First-principles data

WC run on ordered Ga0.5Al0.5N in P3m1, #156, neutral interstitial hydrogen atom (H_i), 36-atom cell, chemical potentials of the pure elements (remark: doubtful: it includes the strain energy of another functional's geometry) finished: E_f = 3.08 eV
r2SCAN+rVV10 run on MoTaSe2S2, 2D sheet (remark: doubtful) finished: work function Φ = 5.77 eV
PBEsol run on alpha-Ga2O3(0001) in R-3c, #167, 6.7-Å-thick slab finished: E_vac − E_CBM = 4.08 eV; vs experiment: Ga2O3 (C2/m): electron affinity = 4 eV
PBE run on Fe2Mn in Fmmm, #69 finished: calculated energy gap = 0.00 eV